compound & space group & system & functional & mean transverse strain [%] \\
\hline
ordered Mg$_{0.25}$Hg$_{0.5}$Zn$_{0.25}$Se & R3m, rhombohedral & +0.8% uniaxial strain along [0001] & r2SCAN & -0.246 \\
MgCd3Hg2Te6 & P3m1 & +2.4% uniaxial strain along [1-100] & r2SCAN & -0.798 \\
MnIr$_{2}$ & Cmmm, orthorhombic & +1.2% uniaxial strain along [010] & r2SCAN & -0.351 \\
Al$_{3}$PAs$_{2}$ & P6$_{3}$mc, hexagonal & -3% uniaxial strain along [1-100] & r2SCAN & 0.740 \\
AgAlTe$_{2}$ & I$\bar{4}$2d, tetragonal & +0.8% uniaxial strain along [110] & r2SCAN & -0.270 \\
ordered GaSe$_{0.5}$S$_{0.5}$ & P3m1, trigonal & +1.5% uniaxial strain along [1-100] & r2SCAN+D3(BJ) & -0.362 \\
w-BN & P6$_{3}$mc, hexagonal & +2.4% uniaxial strain along [1-100] & r2SCAN & -0.206 \\
Nb$_{4}$B$_{2}$SnTe & P$\bar{6}$m2, hexagonal & +2.4% uniaxial strain along [11-20] & r2SCAN & -0.629 \\
Ti$_{3}$C$_{2}$N & P$\bar{3}$m1, trigonal & +0.8% uniaxial strain along [1-100] & r2SCAN & -0.150 \\
HfSiC2 & P3m1 & -0.5% uniaxial strain along [0001] & r2SCAN & 0.164 \\
kesterite Cu$_{2}$ZnSnSe$_{4}$ & - & -2% uniaxial strain along [001] & r2SCAN & 0.774 \\
Pd$_{4}$S & P$\bar{4}$2$_{1}$c, tetragonal & -1% uniaxial strain along [110] & r2SCAN & 0.401 \\
VCo$_{3}$Al$_{2}$ & P4/mmm, tetragonal & +2.4% uniaxial strain along [001] & PBEsol & -1.047 \\
BeHgZn₂S₄ & R3m, rhombohedral & under uniaxial strain of +0.75% in the [11̄00] direction & r2SCAN & -0.220 \\
InAl$_{2}$BN$_{4}$ & P$\bar{4}$2m, tetragonal & +3.6% uniaxial strain along [001] & r2SCAN & -1.054 \\
wurtzite CdS & - & -1.5% uniaxial strain along [1-100] & r2SCAN & 0.551 \\
MoFe$_{3}$Si$_{2}$ & P4/mmm, tetragonal & +0.8% uniaxial strain along [001] & r2SCAN & -0.229 \\
MgCu2GeSe4 & I-42m & -3% uniaxial strain along [001] & r2SCAN & 1.133 \\
alpha-Ga$_{2}$O$_{3}$ & - & +1.5% uniaxial strain along [1-100] & r2SCAN & -0.453 \\
ordered AlAs$_{0.25}$Sb$_{0.75}$ & P3m1, trigonal & +3% uniaxial strain along [0001] & r2SCAN & -0.526 \\
KMg4SbBi2 & P4/mmm & +1.6% uniaxial strain along [001] & HSE06 & -0.172 \\
InAl$_{2}$P$_{3}$ & I$\bar{4}$m2, tetragonal & +2% uniaxial strain along [001] & r2SCAN & -0.651 \\
ScTl$_{2}$InCl$_{6}$ & R3, rhombohedral & -3% uniaxial strain along [1-100] & PBEsol & 1.598 \\
Cs$_{2}$HfBr$_{5}$I & I4mm, tetragonal & -2% uniaxial strain along [110] & r2SCAN & 0.707 \\